{"compound": "delafossite copper gallium oxide(112̄0)", "system": "film thickness 4.5 Å", "method": "r²SCAN+D4", "ionization energy [eV]": 4.7}
{"compound": "tetragonal Tl₂Rb₂BrCl₅", "space_group": "I4mm, #107", "method": "PBEsol+D3(BJ)", "ΔEf [eV/atom]": -1.5}
{"compound": "cubic gold(001)", "space_group": "Fm3̄m, #225", "system": "film thickness 12.4 Å", "method": "DFT-PBEsol", "electron work function [eV]": 5.2, "measured": "work function = 5.47 eV (fcc, single crystal, (001) face)"}
{"compound": "tetragonal intermetallic Zr₂Ir(101)", "space_group": "I4/mcm, #140", "system": "film thickness 8.5 Å", "method": "DFT-r2SCAN", "electron work function [eV]": 3.7}
{"compound": "Ru2GeSi", "space_group": "P21", "method": "DFT-PBEsol", "GH [GPa]": 99.59, "modulus of elasticity (Hill average) [GPa]": 258.4}
{"compound": "monoclinic Hf₃S₂Se₂Te₂", "space_group": "C2/m, #12", "system": "two-dimensional structure, 2 ML", "method": "vdW-DF2", "electronic density of states near the Fermi level (within about 0.2 eV) [states/eV per atom]": 0.172}
{"compound": "Ga5BAs6", "space_group": "P31m", "method": "MACE-MPA-0 (machine-learned potential)", "enthalpy of mixing ΔH_mix from the P63mc end members BAs and GaAs [meV/atom]": 84.58}
{"compound": "rhombohedral tin zinc selenide SnZnSe₂", "space_group": "R3m, #160", "system": "two-dimensional structure, 3 ML", "method": "PBE+D3(BJ)", "remark": "doubtful", "electron work function [eV]": 4.0}
{"compound": "tetragonal Ga₃P₂As(100)", "space_group": "I4̄m2, #119", "system": "film thickness 3.9 Å", "method": "MS2", "calculated band-gap energy [eV]": 2.0}
{"compound": "trigonal magnesium cadmium zinc oxide MgCd₂ZnO₄", "space_group": "P3m1, #156", "system": "La atom occupying a Mg lattice site (La_Mg), 1 out of 4", "method": "DFT-PBEsol", "calculated maximum bandgap in the neighbourhood of the Fermi energy [eV]": 0.231, "calculated gap between the highest occupied and lowest unoccupied levels [eV]": 0.000}
{"compound": "orthorhombic barium silver titanium sulfide BaAg₂TiS₄", "space_group": "I222, #23", "system": "neutral vacant Ba site (Va_Ba), supercell size: 32 atoms, reference: pure elements", "method": "DFT (LDA)", "defect formation enthalpy ΔHf [eV]": 6.0}
{"compound": "trigonal Sn₂Si₆C₇Ge", "space_group": "P3m1, #156", "system": "P atom occupying a C lattice site (P_C) (site 5 of 7), x_P = 14.3%", "method": "DFT-PBEsol", "remark": "doubtful", "electronic density of states near the Fermi level (within about 0.4 eV) [states/eV per atom]": 0.204}